Simulation summary

Task: estimate the HSE06 result for Cu2S2SeSnTeZn (Cm).
Answer: mixing enthalpy with respect to Fmm2 Cu2ZnSnS2Se2 and Fmm2 Cu2ZnSnS2Te2 1.860 meV per atom